DFT results

Compound & Symmetry & Case & Method & Result \\
\hline
V$_2$HfC$_2$ & #166 & - & r²SCAN & out-of-plane (c-axis) ρλ product 21.73 10⁻¹⁶ Ω m² \\
AgZn & #129 & - & r²SCAN & out-of-plane (c-axis) ρλ product 8.970 10⁻¹⁶ Ω m² \\
Zr3HfCu2 & P4/mmm & - & r²SCAN & out-of-plane (c-axis) ρλ product 22.02 10⁻¹⁶ Ω m² \\
Cd$_2$ZnLa$_3$ & #123 & on the lattice of La3ZnIn2 & r²SCAN & out-of-plane (c-axis) ρλ product 17.01 10⁻¹⁶ Ω m² \\
Mg3RhCu2 & P-3m1 & - & r²SCAN & out-of-plane (c-axis) ρλ product 8.878 10⁻¹⁶ Ω m² \\
AgW$_4$ & #87 & - & GGA-PBEsol & out-of-plane (c-axis) ρλ product 7.865 10⁻¹⁶ Ω m²; ν$_H$ 0.359; polycrystalline longitudinal sound velocity 4.653 km s⁻¹; S-wave velocity of the polycrystalline material 2.182 km s⁻¹; Debye temperature derived from elastic moduli 290.7 K \\
GaCa$_2$Sr & #123 & - & r²SCAN & out-of-plane (c-axis) ρλ product 14.50 10⁻¹⁶ Ω m² \\
bcc V & - & -0.75% uniaxial strain along [111] & GGA-PBEsol & out-of-plane (c-axis) ρλ product 3.396 10⁻¹⁶ Ω m²; E$_{strain}$ 0.144 meV/atom; uniaxial stress (+ tensile, − compressive) -0.496 GPa \\
InBSb2 & P-4m2 & +0.8% uniaxial strain along [001] & GGA-PBEsol & out-of-plane (c-axis) ρλ product 96.39 10⁻¹⁶ Ω m²; E$_{strain}$ 0.397 meV/atom; uniaxial stress (+ tensile, − compressive) 0.601 GPa \\
Ba2MgAu & P3m1 & - & SG4 & out-of-plane (c-axis) ρλ product 19.98 10⁻¹⁶ Ω m² \\
AlVHf & #129 & on the lattice of HfVGa & r²SCAN & out-of-plane (c-axis) ρλ product 16.91 10⁻¹⁶ Ω m² \\
Cu5In & P-62m & - & r²SCAN & out-of-plane (c-axis) ρλ product 7.325 10⁻¹⁶ Ω m² \\
GaRu$_2$Y$_3$ & #123 & - & r²SCAN & out-of-plane (c-axis) ρλ product 18.85 10⁻¹⁶ Ω m² \\
Zn$_4$Si & #87 & on the lattice of Al4Si & r²SCAN & out-of-plane (c-axis) ρλ product 7.555 10⁻¹⁶ Ω m² \\
Mo$_3$W$_2$Ta & #123 & - & r²SCAN & out-of-plane (c-axis) ρλ product 8.689 10⁻¹⁶ Ω m² \\
Ti3Nb2Cu & P4/mmm & - & GGA-PBEsol & out-of-plane (c-axis) ρλ product 17.14 10⁻¹⁶ Ω m² \\
AlZrSe & #129 & - & r²SCAN & out-of-plane (c-axis) ρλ product 64.46 10⁻¹⁶ Ω m² \\
CoAl4 & I4/mmm & - & GGA-PBEsol & out-of-plane (c-axis) ρλ product 10.58 10⁻¹⁶ Ω m² \\
InMg & P4/mmm & - & GGA-PBEsol & out-of-plane (c-axis) ρλ product 8.315 10⁻¹⁶ Ω m² \\
Ga$_2$Au$_2$HfBa & #187 & - & r²SCAN & out-of-plane (c-axis) ρλ product 32.35 10⁻¹⁶ Ω m² \\
Ga$_3$MgCa$_2$ & #166 & - & GGA-PBEsol & out-of-plane (c-axis) ρλ product 15.52 10⁻¹⁶ Ω m² \\
Ga$_3$NPSb & #156 & - & GGA-PBEsol & out-of-plane (c-axis) ρλ product 121.1 10⁻¹⁶ Ω m²; ν$_H$ 0.329; polycrystalline longitudinal sound velocity 4.659 km s⁻¹; S-wave velocity of the polycrystalline material 2.353 km s⁻¹; Debye temperature derived from elastic moduli 291.5 K \\
Ru$_2$LaZnGe$_2$ & #99 & - & r²SCAN & out-of-plane (c-axis) ρλ product 31.73 10⁻¹⁶ Ω m² \\
Ni$_2$HfSi$_2$ & #139 & +2% uniaxial strain along [001], other dimensions held & r²SCAN & out-of-plane (c-axis) ρλ product 7.237 10⁻¹⁶ Ω m²; E$_{strain}$ 4.788 meV/atom; uniaxial stress (+ tensile, − compressive) 5.625 GPa \\